Calculated properties

compound & space group & system & experiment & functional & result \\
\hline
monoclinic Br$_{2}$ClGe$_{3}$I$_{6}$Rb$_{3}$ & Cm, #8 & +0.75% biaxial strain parallel to (001) & - & HSE06@PBE & theoretical smallest direct gap 0.938 eV \\
rhombohedral O$_{3}$SiZn & R3m, #160 & - & O3SiZn (phase not stated): formation enthalpy -294.6 kcal/mol (298 K) & rev-vdW-DF2 & formation energy -1.81 eV per atom \\
Na2SrSnO4 & P-6m2 & -0.8% uniaxial strain along [0001] & - & DFT (PBE) & energy relative to the unstrained cell 0.487 meV/atom; uniaxial stress, positive in tension -1.027 GPa \\
orthorhombic InN$_{7}$Sc$_{6}$ & Immm, #71 & sheared by +2.25% between the [100] and [001] axes & - & DFT-LDA & mean distance to the nearest neighbour 2.188 Å; shortest distance from Sc to its first shell of neighbours 2.160 Å; longest distance from Sc to its first shell of neighbours 2.279 Å \\